First-principles data

According to r2SCAN shifted to the HSE06 gap, Sr$_2$BiOsO$_6$ [C2/m, #12] has a computed onset above band gap of 0.26 eV, an onset of direct absorption at 10 per μm of 2.45 eV, a direct absorption at 589 nm of 0.00 per μm and an efficiency of an ideal solar cell 0.5 μm thick by direct absorption of 14.5 %.

According to r2SCAN+rVV10, C4H6CdClN2O4P [P-1] has a hole mass (at 9° from [1−10]) of 1.8 m_e, a hole mass (at 20° from a) of 5.1 m_e and a hole mass (normal to the ab plane) of 12 m_e.